Computed values

r²SCAN predicts that Ca2LaLu [P4mm] (remark: doubtful) has a room-temperature resistivity of 117.2 μΩ·cm. HISS gives cubic RhSn2 [Fm-3m] (under biaxial strain of +2% in the (001) plane) a lowest Γ-point phonon frequency excluding acoustic modes (imaginary reported as negative) of 131.5 cm⁻¹. PET-OMat-S+D3(BJ) (machine-learned potential) predicts that rhombohedral Al3AsGaSb3 [R3m] (uniaxial strain ∥ [1-100]: -1.5%) has a volume per atom of 27.2 A^3/atom. r²SCAN predicts that rhombohedral CdPb3S4 [R-3m] has a volume per atom of 24.9 A^3/atom. rVV10 gives triclinic AuN2Te [P-1] an effective mass of electrons of 0.79 m₀. PET-MAD-S 1.6 (machine-learned potential) gives tetragonal CaIr2ScTa [I-4m2] an arithmetic mean of the Voigt and Reuss shear moduli of 31.51 GPa, a polycrystalline Young's modulus (Hill) of 86.72 GPa, an elastic modulus C11 of 158.8 GPa, an elastic modulus C12 of 86.60 GPa, an elastic modulus C13 of 94.69 GPa and an elastic modulus C33 of 185.6 GPa. Stillinger-Weber (force field) predicts that monoclinic HgS2Se2Zn3 [C2] has an arithmetic mean of the Voigt and Reuss shear moduli of 30.71 GPa, a polycrystalline Young's modulus (Hill) of 81.30 GPa, a highest Γ-point phonon frequency of the simulation cell of 438.6 cm⁻¹, a formation energy referenced to the I-42d phases of Hg2SSe and Zn2SSe of 9.816 meV per atom, a Voigt-Reuss-Hill Poisson ratio ν_VRH of 0.324 and a longitudinal sound velocity v_l (polycrystalline) of 4.558 km s⁻¹. HSE06 predicts that cubic AuCuHfIn [F-43m] (remark: doubtful: it includes the strain energy of another functional's geometry) has a heat of formation of -0.32 eV atom⁻¹. HSE06 predicts that tetragonal Cu3Sc2Zr [P4/mmm] has a density of states within about 0.2 eV of the Fermi energy of 0.612 states/eV per atom. r2SCAN+rVV10 predicts that WOF3 [Cmcm] (+2.4% biaxial strain in the (100) plane) has a b of 5.646 angstrom, a unit-cell parameter c of 5.630 angstrom, a theoretical density of 6.652 g cm⁻³, a mean nearest-neighbour distance of 1.909 angstrom, a longest W bond length in the first coordination shell of 2.124 angstrom and a (100) out-of-plane strain of -0.739 %. Experiment gives AgCuS (stromeyerite, Cmcm) a density of 6.26 g/cm³. r²SCAN predicts that hexagonal copper silver sulfide (AgCuS) [P6_3/mmc] has a theoretical density of 6.824 g cm⁻³, a mean nearest-neighbour distance of 2.482 angstrom, a length of lattice vector a of 3.908 angstrom, a unit-cell parameter c of 7.485 angstrom and a mean distance d_avg of the 12 nearest atoms from the Ag site of 2.932 angstrom. PBEsol predicts that cubic HfMgPtZn [F-43m] (under biaxial strain of +0.75% in the (001) plane) has a volume per atom of 16.7 A^3/atom.